First-principles data

ordered In0.5Al0.25Ga0.25Se (P1) was studied in DFT-r2SCAN, where its density equals 4.853 g/cm³, its mean distance to the nearest neighbour equals 2.525 Å, its lattice constant a equals 6.460 Å, its lattice constant b equals 6.719 Å, its lattice constant c equals 6.738 Å and its mean distance from Al to its 4 nearest neighbours equals 2.398 Å.
Within DFT-r2SCAN, intermetallic RhPtAl2 (Pmmm) is found to have a density of 10.58 g/cm³, a mean distance to the nearest neighbour of 2.615 Å, a lattice constant a of 2.921 Å, a lattice constant b of 3.290 Å, a lattice constant c of 5.748 Å and a shortest distance from Rh to another atom of 2.602 Å.